First-principles data

r2SCAN meta-GGA gives Cu2Al3 [#164] (remark: not checked against measurements) a bulk ballistic conductance per area at 300 K (along [1-100]) of 0.558 ×10¹⁵ S/m². PBEsol + non-self-consistent spin-orbit coupling on rescaled r²SCAN geometries gives Al3Ir [#194] (remark: not checked against measurements) a bulk ballistic conductance per area at 300 K (along [11-20]) of 0.267 ×10¹⁵ S/m².